DFT results

Q: What does optB88-vdW give for a (001)-cut slab of LaRuIn<sub>4</sub> intermetallic (~15 Å thick, indexed on the ordered crystal's axes, outermost In replaced by Ga)?
A: The work function Φ is 3.35 eV.